Calculated properties

With HSE06, we obtain for Ca2BiO2(AsO4) in Cmc21, orthorhombic a minimum direct CB1–CB2 splitting near the CBM (HSE06, up to 5 eV) of 0.86 eV. Calculations on Zn2InPN4 in I-4, tetragonal with HSE06 yield a minimum direct CB1–CB2 splitting near the CBM (HSE06, up to 5 eV) of 1.85 eV.